Calculated properties

HSE06 predicts that the (010) face of MnAl₂ (#70) (5.9 Å thick) (remark: doubtful: it includes the strain energy of another functional's geometry) has a surface energy of 1.32 J/m².
HSE06 predicts that the (100) surface of ZrNbGa (P4/nmm) (9.6 Å film) (remark: doubtful: it includes the strain energy of another functional's geometry) has a surface energy of 2.26 J/m².
r2SCAN gives the (100) face of La₅NS₄ (#139) (8.1 Å thick) a surface energy of 0.93 J/m².
r2SCAN predicts that the (110) face of Sc₅CuZn₄ (#123) (9.3 Å thick) has a surface energy of 1.44 J/m².
MACE-MPA-0 (machine-learned potential) predicts that the (001) surface of BaIn2Ir4Sn4 (I-42m) (9.6 Å film) has a surface energy of 0.84 J/m².
BLYP gives the (11-20) face of W₂RuIr₄Cu (#156) (5.5 Å thick) (remark: doubtful: it includes the strain energy of another functional's geometry) a surface energy of 2.51 J/m².
PBEsol predicts that the (001) face of IrRh₂ (#141) (17.1 Å thick) has a surface energy of 3.18 J/m².
r2SCAN+SOC gives the (010) face of Ca₄PBr₅ (#12) (4.2 Å thick) (remark: doubtful: it includes the strain energy of another functional's geometry) a surface energy of 0.42 J/m².
MACE-MPA-0 (machine-learned potential) gives the (110) face of V₂Ru₂Ga (#63) (5.9 Å thick) a surface energy of 2.47 J/m².
PBEsol gives the (100) face of Ti₃Zr₂C₂N₃ (#12) (13.5 Å thick) a surface energy of 3.83 J/m².
SOGGA predicts that the (11-20) surface of LaRu (P63/mmc) (9.7 Å film) (remark: doubtful: it includes the strain energy of another functional's geometry) has a surface energy of 1.15 J/m².
r2SCAN-L predicts that the (010) surface of CoNiB (Fdd2) (9.2 Å film) (remark: doubtful: it includes the strain energy of another functional's geometry) has a surface energy of 2.35 J/m².
PBEsol gives the (10-10) surface of Y3AuAl3Ge2 (P-62m) (18.1 Å film) a surface energy of 1.15 J/m².
BEEF-vdW predicts that the (0001) face of Mg₂YAs₂ (#164) (13.7 Å thick) (remark: doubtful: it includes the strain energy of another functional's geometry) has a surface energy of 0.68 J/m².
r2SCAN+D3(BJ)-ATM predicts that the (11-20) surface of Ti4SiC2S (P-6m2) (6.2 Å film) has a surface energy of 2.65 J/m².
WC predicts that the (001) face of V₃Ru (#63) (10.4 Å thick) (remark: doubtful: it includes the strain energy of another functional's geometry) has a surface energy of 3.20 J/m².
HSE06 gives the (10-10) face of InGa₃Al₂N₆ (#157) (9.6 Å thick) a surface energy of 2.08 J/m².
PBEsol predicts that the (101) face of Ru₂PtAl₃ (#123) (8.6 Å thick) has a surface energy of 2.69 J/m².
PBEsol gives the (100) face of Sn₂Ge₃C (#44) (5.8 Å thick) a surface energy of 0.68 J/m².
SevenNet-l3i5 (machine-learned potential) predicts that the (0001) face of Sc₄IrNi₂ (#166) (7.2 Å thick) has a surface energy of 0.65 J/m².
PBEsol predicts that the (111) face of Pd₂Ni₆N (#225) (16.9 Å thick) has a surface energy of 2.01 J/m².
SevenNet-l3i5 (machine-learned potential) predicts that the (100) face of Hf₂PdCu₂ (#127) (13.6 Å thick) has a surface energy of 1.52 J/m².
rev-vdW-DF2 predicts that the (110) surface of BaSrAl2 (Cmcm) (8.8 Å film) (remark: doubtful: it includes the strain energy of another functional's geometry) has a surface energy of 0.71 J/m².
PET-OMAD-S (machine-learned potential) gives the (001) face of Ti₃Rh (#63) (8.8 Å thick) a surface energy of 1.99 J/m².